1. RuAl (Pm-3m), free-standing 0.78 nm thick (111) film, 9 atomic layers, both faces Al-terminated, with 6.5 O atoms/nm² adsorbed in an ordered layer on the top face, 300 K, current along [10-1]: RPBE on rescaled r2SCAN geometries (remark: not checked against measurements) ballistic electrical conductance per unit transverse length 4.37 G₀/nm, ballistic conductance per unit cross-sectional area 0.431 ×10¹⁵ S/m², ballistic conductance per area normalized to the bulk value 0.325, ratio of electrical conductivity to that of the bulk for a common constant relaxation time 0.126, G<sub>bal</sub>/G<sub>bal</sub>,clean along the same crystal direction 0.854
2. Co (P63/mmc), free-standing 1.78 nm thick (0001) film, 9 atomic layers, 300 K, current along [1-100]: r2SCAN on rescaled PBEsol geometries (remark: not checked against measurements) ballistic electrical conductance per unit transverse length 24.6 G₀/nm, ballistic conductance per unit cross-sectional area 1.06 ×10¹⁵ S/m², ballistic conductance per area normalized to the bulk value 1.03, ratio of electrical conductivity to that of the bulk for a common constant relaxation time 1.07, percentage of ballistic conductance carried by majority-spin electrons 49 %
3. Ir (Fm-3m), free-standing 0.68 nm thick (110) film, 5 atomic layers, with 9.5 Cl atoms/nm² adsorbed in an ordered layer on the top face, 300 K, current along [1-10]: PBEsol + non-self-consistent spin-orbit coupling on rescaled r2SCAN geometries (remark: not checked against measurements; functionals differ widely on its moments; the adsorbed atoms are so close that they probably repel and overlap) ballistic electrical conductance per unit transverse length 12.2 G₀/nm, ballistic conductance per unit cross-sectional area 1.39 ×10¹⁵ S/m², ballistic conductance per area normalized to the bulk value 0.718, ratio of electrical conductivity to that of the bulk for a common constant relaxation time 0.438, G<sub>bal</sub>/G<sub>bal</sub>,clean along the same crystal direction 1.03
4. MoP (P-6m2), freestanding 1.12 nm (10-10) film, 8 atomic layers thick, inequivalent surfaces, P termination on top, current in the [0001] direction at 300 K: PBEsol + non-self-consistent spin-orbit coupling on rescaled r2SCAN geometries (remark: not checked against measurements) ballistic electrical conductance per unit transverse length 8.57 G₀/nm, ballistic conductance per unit cross-sectional area 0.597 ×10¹⁵ S/m², ballistic conductance per area normalized to the bulk value 0.788, ratio of electrical conductivity to that of the bulk for a common constant relaxation time 0.438